Computed values

CdHgZn2Se4 (P3m1, No. 156), (0001) in-plane biaxial strain of +3% by PET-OMAD-S (machine-learned potential) -> energy difference ΔE with respect to the unstrained lattice 12.61 meV atom⁻¹, average in-plane stress (σ_xx + σ_yy)/2 (tensile > 0) 2.578 GPa
TmNiAs (F-43m) by WC (remark: doubtful: the run may have ended in a false, metastable or unconverged electronic or spin state) -> density of electronic states g(E) within roughly 0.2 eV on either side of the Fermi level 4.645 states/eV per atom, Fermi-surface average of v_F 0.437 10⁵ m/s, near-E_F spin polarization -93.19 %, maximum atom-resolved spin moment 1.554 Bohr magnetons
CoAl (Cm, No. 8) by DFT-LDA (remark: doubtful) -> mean atomic volume 11.4 Å^3/atom
ZrNbO4 (P-4m2, No. 115), (001) in-plane biaxial strain of -0.75% by GGA-PBEsol -> energy difference ΔE with respect to the unstrained lattice 2.414 meV atom⁻¹, average in-plane stress (σ_xx + σ_yy)/2 (tensile > 0) -4.505 GPa